Computed values

According to rVV10, monoclinic Pb₄S₃O (Pm, #6) has a formation energy from the elements of -0.73 eV per atom.

According to GGA-PBE, monoclinic MnSbSe₂I (C2/m, #12) (remark: doubtful: it includes the strain energy of another functional's geometry) has a formation energy from the elements of -0.36 eV per atom.

According to PET-OMat-S (machine-learned potential), a two-dimensional crystal of hexagonal BN (P6̄m2, #187) (1-layer) (remark: doubtful: it includes the strain energy of another functional's geometry) has a formation energy from the elements of -1.33 eV per atom.

According to GGA-PBEsol, monoclinic ordered In₀.₂₅Ga₀.₂₅Al₀.₅Sb₀.₂₅As₀.₇₅ (Pm, #6) has a formation energy from the elements of -0.22 eV per atom.

At the SevenNet-0 (machine-learned potential) level, LaCuSbO (P4/nmm) shows a formation energy from the elements of -1.68 eV per atom.

According to PBE+D3(BJ), NbWSe2Te2 (P-6m2) has a formation energy from the elements of -0.43 eV per atom.

At the r²SCAN level, GeSi3 (R3m) (remark: doubtful: it includes the strain energy of another functional's geometry) shows a formation energy from the elements of 0.01 eV per atom.

At the rev-vdW-DF2 level, YGe2SbTe5 (P3m1) shows a formation energy from the elements of -0.47 eV per atom.

According to SevenNet-l3i5 (machine-learned potential), a two-dimensional crystal of GaAl₂In₃S₆ has a formation energy from the elements of -0.65 eV per atom.

At the r2SCAN+D3(BJ) level, monoclinic PtTiSe₂Te₂ (Cm, #8) shows a formation energy from the elements of -0.75 eV per atom.

According to r²SCAN, orthorhombic ordered Ba₀.₅Sr₀.₅HfO₃ (Cmmm, #65) has a formation energy from the elements of -3.74 eV per atom.

At the MACE-MPA-0 (machine-learned potential) level, orthorhombic Mo₃TiCN (Imm2, #44) shows a formation energy from the elements of -0.38 eV per atom.

At the GGA-PBE level, monoclinic GaScO₃ (Cm, #8) (remark: doubtful: it includes the strain energy of another functional's geometry) shows a formation energy from the elements of -2.65 eV per atom.

At the r2SCAN+rVV10 level, monoclinic ordered Ga₀.₆Al₀.₄As₀.₂Sb₀.₈ (Cm, #8) (remark: doubtful: it includes the strain energy of another functional's geometry) shows a formation energy from the elements of -0.25 eV per atom.

At the SevenNet-0+D3(BJ) (machine-learned potential) level, a two-dimensional crystal of orthorhombic ordered Sb₂S₁.₅Se₁.₅ (Pmn2₁, #31) (1-layer) shows a formation energy from the elements of -0.22 eV per atom.

According to DFT-LDA, cubic CdGeFe₄O₈ (F4̄3m, #216) has a formation energy from the elements of -1.36 eV per atom.

According to revPBE+D3(BJ), rhombohedral Au₆AsPS₆ (R3, #146) (remark: doubtful: it includes the strain energy of another functional's geometry) has a formation energy from the elements of -0.10 eV per atom.

According to DFT-LDA, hexagonal MoTiN₂ (P6̄m2, #187) has a formation energy from the elements of -1.47 eV per atom.

According to SevenNet-0 (machine-learned potential), orthorhombic Nb₃O₇F (Cmmm, #65) has a formation energy from the elements of -2.62 eV per atom.

According to r²SCAN, cubic Ti₂CuS₄ has a formation energy from the elements of -1.39 eV per atom.

At the r²SCAN level, orthorhombic WMo₂O₉ (Cmmm, #65) shows a formation energy from the elements of -2.06 eV per atom.

According to SevenNet-0 (machine-learned potential), monoclinic TiZrHfGeO₈ (P2, #3) has a formation energy from the elements of -2.87 eV per atom.

At the DFT-LDA level, rutile HfO₂ (remark: doubtful: it includes the strain energy of another functional's geometry) shows a formation energy from the elements of -3.82 eV per atom. In the lab, HfO2 (monoclinic, P21/c) shows a formation enthalpy of -1113 kJ/mol, or -3.8457 eV/atom (298 K).

At the revPBE+D3(BJ) level, orthorhombic ordered SnS₁.₅Te₀.₅ (Imm2, #44) (remark: doubtful: it includes the strain energy of another functional's geometry) shows a formation energy from the elements of -0.45 eV per atom.

At the SCAN level, trigonal LuY₂Bi₃O₉ (P31m, #157) (remark: doubtful: it includes the strain energy of another functional's geometry) shows a formation energy from the elements of -2.52 eV per atom.

According to r2SCAN+D3(BJ), a two-dimensional crystal of trigonal ordered InSe₀.₅S₀.₅ (P3̄m1, #164) (1-layer) (remark: doubtful: it includes the strain energy of another functional's geometry) has a formation energy from the elements of -0.65 eV per atom.

According to DFT-LDA, monoclinic V₂PAsS₆ (Cm, #8) (remark: doubtful: it includes the strain energy of another functional's geometry) has a formation energy from the elements of -0.63 eV per atom.

According to DFT-LDA, a two-dimensional crystal of monoclinic MoW₂S₅Se (Cm, #8) (1-layer) (remark: doubtful: it includes the strain energy of another functional's geometry) has a formation energy from the elements of -0.95 eV per atom.

At the LAK level, rhombohedral CdPbSeTe (R3m, #160) (remark: doubtful: it includes the strain energy of another functional's geometry) shows a formation energy from the elements of -0.52 eV per atom.

At the r²SCAN level, tetragonal NiFeMn₂ (P4/mmm, #123) (remark: doubtful: it includes the strain energy of another functional's geometry) shows a formation energy from the elements of -0.02 eV per atom.

At the GGA-PBEsol level, monoclinic Nb₄Ta₂N₃ (C2/m, #12) shows a formation energy from the elements of -1.10 eV per atom.

According to SevenNet-l3i5 (machine-learned potential), ScAlO3 (R32) has a formation energy from the elements of -3.19 eV per atom.